Computed values

formula & case & theory & result \\
\hline
α-cristobalite SiO$_2$(101) with a single-silanol density of 4.9 nm⁻² & reaction O-H* + GeMe4 → O-GeMe3* + CH4 (first ligand exchange), 1.63 nm² supercell & r²SCAN+rVV10 & saddle-point distance R(H···C) of the bond formed in the reaction 1.16 Å; saddle-point distance R(Ge···O) of the bond formed in the reaction 2.69 Å; saddle-point distance R(O···H) of the bond broken in the reaction 1.67 Å; saddle-point distance R(Ge···C) of the bond broken in the reaction 2.40 Å \\
hydroxylated (0001) surface of α-Al$_2$O$_3$ with a bridging OH density of 15.3 nm⁻² & reaction O-AlMe2* → O-Al(CH2)* + CH4 (hydrogen transfer between ligands; following O-H* + AlMe3 → O-AlMe2* + CH4; the grafted Al is bonded to one O and one OH of the surface), 1.37 nm² surface cell & r²SCAN+rVV10 & R(H-C) in the transition-state geometry, new bond 1.37 Å; transition-state interatomic distance of the C–H bond broken in the reaction 1.55 Å; transition-state interatomic distance of the Al–C bond broken in the reaction 2.42 Å; minimum possible magnitude of the imaginary frequency at the saddle point 1332 cm-1 \\